First-principles data

LuAlO3 (Pnma), temperature: 300, mass of: Lu, mass: 88.9 | Boltzmann equation in r2SCAN, with Lu's mass set to 88.9 | Tr(κph)/3 at T = 300 K from the phonon Boltzmann equation at the r2SCAN level, with one atomic species assigned a different mass: 11.64 W/(m K) | maximum directional κL at 300 K from the r2SCAN phonon Boltzmann transport equation with one element's mass modified: 12.22 W/(m K) | minimum over directions of the lattice thermal conductivity κl at 300 K from r2SCAN Boltzmann transport with mass substitution on one element: 10.74 W/(m K) | r2SCAN-BTE phonon thermal conductivity anisotropy factor (highest/lowest direction) at 300 K after changing the atomic mass of one element: 1.14 | r2SCAN BTE isotope-pure κph at T = 300 K, averaged over directions, with one element assigned a different mass: 11.66 W/(m K) | average phonon linewidth-to-frequency ratio at 300 K from the r2SCAN Boltzmann transport equation with the mass of one element modified: 1.41 %
Pr5GeSi2 (I4/mcm) | DFT (PBEsol) | V/N: 26 Å³ per atom
Mn2TiO4 (Pnma) | Boltzmann equation in r2SCAN+U | relative contribution of phonon coherences to the lattice thermal conductivity at 300 K (BTE, r2SCAN+U): 27.00 % | mean fractional linewidth ⟨Γ/ω⟩ at T = 300 K from the r2SCAN+U phonon Boltzmann equation: 5.30 %
Cd2PI (I-42d) | r2SCAN meta-GGA | B0: 35 GPa
Bi4In2S9 (P-3c1) | Boltzmann equation in r2SCAN+rVV10 | ratio of coherence conductivity κc to total lattice thermal conductivity κL at 300 K (BTE with the r2SCAN functional): 33.46 % | ratio of maximum to minimum directional lattice thermal conductivity at 300 K from the Boltzmann transport equation with the r2SCAN functional: 1.17 | lowest directional κL at 300 K (r2SCAN, phonon BTE): 1.22 W/(m K) | average relative linewidth ⟨Γ/ω⟩ at 300 K from the r2SCAN phonon Boltzmann equation: 5.36 % | lattice thermal conductivity (κxx + κyy + κzz)/3 at 300 K (r2SCAN, BTE): 1.29 W/(m K)
Ba4ZnO (Immm) | r2SCAN meta-GGA | mass per unit volume: 4.73 g/cc | energy relative to competing phases: 127 meV per atom | cohesive energy Ec: 2.95 eV atom⁻¹ | N(EF): 0.76 per eV per atom
chalcopyrite-type ZnGeP2 | HSE06 with spin-orbit coupling | electron density-of-states effective mass on the n side: 0.95 m_e | calculated offset of the lowest direct gap above the band gap: 0.17 eV
Y3Cu2Ge4 (C2/m) | r2SCAN meta-GGA | magnetic moment per atom: 0.0 Bohr magnetons per atom
Ni3O(OH)4 (Pnma) | r2SCANh | calculated bandgap: 2.5 eV
SiS (Pnma) | optB86b-vdW | magnetic moment per atom: 0.0 Bohr magnetons per atom
CrIr3 (P-6m2) | r2SCAN meta-GGA | magnetic moment per atom: 0.0 Bohr magnetons per atom
(110)-oriented InAlTe2 surface (I4/mcm) | r2SCAN meta-GGA (remark: may be polar) | γ_surf: 0.4 J m-2